Simulation summary

SrMnGe (P4/nmm) was studied in r2SCAN+rVV10, where its shear modulus equals 36.8 GPa, its Young's modulus equals 88.4 GPa, its Poisson ratio equals 0.20, its density equals 5.02 g/cm³, its hydrostatic bulk modulus equals 48.8 GPa and its universal anisotropy index equals 0.50.
Ag7Au3In2 (Cmmm) was studied in DFT (r2SCAN), where its states at the Fermi level equals 0.27 per eV per atom.
Within DFT (r2SCAN), Cu2Se (P4212) is found to have a sunlight absorbed by an opaque piece of 68 %, a daylight through a 10 nm film of 54 %, a width of hyperbolic range of 0.00 eV and a mean interband ε2 from 800 to 2500 nm of 8.2.
KVO3 (Pbcm) was studied in DFT (r2SCAN), where its elastic constant (C44) equals 20.8 GPa, its elastic constant (C55) equals 1.4 GPa and its elastic constant (C66) equals 31.2 GPa.
RbC6O2Br4 (P212121) was studied in DFT (r2SCAN), where its bulk over shear modulus equals 2.21, its longitudinal sound speed equals 2.14 km/s, its transverse sound speed equals 1.14 km/s, its mean sound speed equals 1.27 km/s, its Debye temperature equals 138 K and its minimum lattice thermal conductivity equals 0.33 W/(m K).
C16H12BrMnN2O3S (P-1) was studied in r2SCAN+rVV10, where its mean Bader basin volume (Br) equals 41.1 Å³.
Within DFT (r2SCAN), V4W5Mo (C2/m) is found to have a mean Bader charge (V) of 0.69 e, a mean Bader charge (W) of -0.51 e and a mean Bader charge (Mo) of -0.25 e.
Within DFT (r2SCAN), Ni4AlAs3 (P-6m2) is found to have a bulk modulus of 149 GPa.
Within DFT (r2SCAN), GdRu2P2 (I4/mmm) is found to have a quadrupole coupling size (Ru) of 5.42 MHz, a highest NQR line (Ru) of 1.63 MHz, a field gradient Vzz (P) of 4.30 ×10²¹ V/m² and a field gradient's asymmetry (P) of 0.00.
CaTiO3 (R-3) was studied in DFT (r2SCAN), where its elastic constant (C15) equals 24.3 GPa.
Within DFT (r2SCAN), Sc2TiRu3 (P4/mmm) is found to have a mean Bader basin volume (Sc) of 9.9 Å³, a mean Bader basin volume (Ti) of 9.4 Å³ and a mean Bader basin volume (Ru) of 21.5 Å³.
Within hybrid DFT (HSE06), BaErAgTe3 (Cmcm) (remark: 4f levels left out) is found to have a calculated band gap of 1.32 eV.
Cs2CaU2O7 (I4/mmm) was studied in r2SCAN+U, where its energy of formation equals -3.08 eV per atom.
Within r2SCAN+rVV10, Tm2Te3 (Fddd) is found to have a mean Bader basin volume (Tm) of 16.3 Å³ and a mean Bader basin volume (Te) of 44.1 Å³.
Within DFT (r2SCAN), FrTcF8 (P4/nmm) is found to have an electrons per atom (filled shells, Tc 4d) of 3.8, a band centre from the valence band top (filled shells, Tc 4d) of -5.37 eV, an electrons per atom (filled shells, F 2p) of 5.4 and a band centre from the valence band top (filled shells, F 2p) of -2.07 eV.
Nb2Mn3Ge (P63/mmc) was studied in DFT (r2SCAN), where its net moment equals 0.00 μB per atom.